Computed values

Calculations on the reaction of HF with GeH2(OH)–SnH3 (model compound for GeSn) that cleaves the Ge–Sn linkage in aqueous solution (3 further explicit waters, etchant at 1 mol/L, associative path) with ωB97M-V/SMD//B3LYP-D4 (remark: this method missed its lab check) yield an overall free-energy barrier ΔG‡ (25 °C, largest climb from the reactants or any earlier minimum) of 114.6 kJ mol⁻¹, a log10 of the per-bond transition state theory rate in s⁻¹ at 25 °C in 1 M etchant of -7.3 and a log10 k_Eyring (second order, per bond, k in L mol⁻¹ s⁻¹, dilute limit, 25 °C) of -7.3.